First-principles data

## amorphous Ga-Zn oxide (Ga:Zn = 1:5), Zn atom (bonded to 3 O and 1 H; to 3 O without the defect; 1.75 Å from the defect) at an O vacancy holding one H (charge -1; as H on metal; the missing O was bonded to 4 Zn; nearest metals Zn at 1.4 Å, Zn at 1.6 Å, Zn at 1.8 Å, Zn at 2.2 Å and Zn at 3.6 Å)
DFT (r2SCAN) results
remark: such values missed their lab check; a learned potential made the glass; metals trap two of the electrons, and in HSE06 such forms are almost never as stable as charge +1
QCC C_Q for Zn-67: 26.3 MHz
asymmetry parameter η of the electric field gradient tensor: 0.50

## a-InGaZnO (In:Ga:Zn = 4:2:3), Zn atom (bonded to 4 O; 2.46 Å from the defect) at interstitial H (charge +1; as a hydroxyl; nearest metals Zn at 2.5 Å, In at 2.6 Å, Ga at 2.6 Å, In at 3.3 Å and Ga at 3.4 Å)
DFT (r2SCAN) results
remark: such values missed their lab check; a learned potential made the glass; includes a lasting rearrangement of the glass; the sign means little, as η is near 1
QCC C_Q for Zn-67: -27.4 MHz
asymmetry parameter η of the electric field gradient tensor: 0.94

## amorphous In-Zn oxide (In:Zn = 1:2), Zn atom (bonded to 5 O; 3.65 Å from the defect) at an O vacancy holding one H (charge +1; as H on metal; the missing O was bonded to 2 In and 2 Zn; nearest metals Zn at 1.9 Å, In at 2.1 Å, In at 2.3 Å, Zn at 2.9 Å and Zn at 3.5 Å)
DFT (r2SCAN) results
remark: such values missed their lab check; a learned potential made the glass
QCC C_Q for Zn-67: -16.6 MHz
asymmetry parameter η of the electric field gradient tensor: 0.31

## low-density a-InGaZnO$_{4}$ (ρ = 5.53 g/cm³), Zn atom (bonded to 4 O; 3.34 Å from the defect) at interstitial H (charge -1; as H on metal; nearest metals In at 1.9 Å, In at 2.0 Å, Zn at 2.2 Å, Ga at 3.2 Å and Zn at 3.3 Å)
LAK on r2SCAN geometries results
remark: such values missed their lab check; a learned potential made the glass; usually not the lowest form at this charge
QCC C_Q for Zn-67: 42.7 MHz

## amorphous In-Zn oxide (In:Zn = 1:3), Zn atom (bonded to 4 O; 3.85 Å from the defect) at an O vacancy holding one H (charge -1; as H on metal; the missing O was bonded to 1 In and 3 Zn; nearest metals Zn at 1.9 Å, Zn at 2.0 Å, Zn at 2.1 Å, In at 2.1 Å and Zn at 3.0 Å)
DFT (r2SCAN) results
remark: such values missed their lab check; a learned potential made the glass; it may ionize in a larger cell; metals trap two of the electrons, and in HSE06 such forms are almost never as stable as charge +1
QCC C_Q for Zn-67: 34.8 MHz
asymmetry parameter η of the electric field gradient tensor: 0.69

## a-InGaZnO (In:Ga:Zn = 1:3:6), Zn atom (bonded to 4 O; 2.54 Å from the defect) at an O vacancy (charge +2; the missing O was bonded to 1 Ga and 3 Zn; nearest metals Zn at 2.1 Å, Ga at 2.3 Å, Zn at 2.5 Å, Zn at 2.6 Å and Zn at 3.1 Å)
HSE06 on r2SCAN geometries results
remark: such values missed their lab check; a learned potential made the glass; includes a lasting rearrangement of the glass
QCC C_Q for Zn-67: 31.8 MHz

## amorphous In-Ga-Zn oxide (In:Ga:Zn = 1:1:4), Zn atom (neighbours O at 2.07, 2.10, 2.13 and 2.27 Å; H at 1.67 Å; nearest metal In at 2.80 Å; 1.67 Å from the defect) at an O vacancy holding one H (charge -1; as H on metal; the missing O was bonded to 1 In and 3 Zn; nearest metals Ga at 1.5 Å, In at 1.8 Å, Zn at 2.5 Å, Zn at 2.6 Å and Zn at 3.3 Å)
DFT (r2SCAN) results
remark: such values missed their lab check; a learned potential made the glass; metals trap two of the electrons, and in HSE06 such forms are almost never as stable as charge +1
QCC C_Q for Zn-67: -16.9 MHz
asymmetry parameter η of the electric field gradient tensor: 0.77

## a-InGaZnO (In:Ga:Zn = 1:2:1), Zn atom (bonded to 5 O; 3.59 Å from the defect) at an O vacancy holding two H (charge 0; as two H on metals; the missing O was bonded to 1 In, 2 Ga and 1 Zn; nearest metals Zn at 1.9 Å, Ga at 2.0 Å, In at 2.2 Å, Ga at 3.0 Å and Ga at 3.2 Å)
HSE06 on r2SCAN geometries results
remark: such values missed their lab check; a learned potential made the glass; includes a lasting rearrangement of the glass
QCC C_Q for Zn-67: -23.7 MHz

## gallium zinc oxide (amorphous, 1 Ga per 2 Zn), Zn atom (bonded to 5 O; 3.26 Å from the defect) at interstitial H (charge -1; as H on metal; nearest metals Zn at 1.6 Å, Zn at 1.8 Å, Ga at 2.8 Å, Ga at 2.9 Å and Ga at 3.1 Å)
LAK on r2SCAN geometries results
remark: such values missed their lab check; a learned potential made the glass; usually not the lowest form at this charge
QCC C_Q for Zn-67: 17.1 MHz

## a-InGaZnO (In:Ga:Zn = 2:2:1), Zn atom (bonded to 6 O at 2.02 to 2.31 Å), pristine, quenched model 6
HSE06 on r2SCAN geometries results
remark: such values missed their lab check; a learned potential made the glass; the sign means little, as η is near 1
QCC C_Q for Zn-67: 15.7 MHz

## a-InGaZnO (In:Ga:Zn = 1:1:2), Zn atom (bonded to 4 O; 3.05 Å from the defect) at interstitial H (charge -1; as H on metal; nearest metals Zn at 1.7 Å, Ga at 1.7 Å, Zn at 2.9 Å, Zn at 3.0 Å and In at 3.3 Å)
HSE06 on r2SCAN geometries results
remark: such values missed their lab check; a learned potential made the glass; usually not the lowest form at this charge; includes a lasting rearrangement of the glass
QCC C_Q for Zn-67: 33.3 MHz

## indium zinc oxide (amorphous, 2 In per 1 Zn), Zn atom (bonded to 4 O at 1.92 to 2.05 Å), pristine, quenched model 1
r2SCAN with semicore states results
remark: such values missed their lab check; a learned potential made the glass
QCC C_Q for Zn-67: -19.1 MHz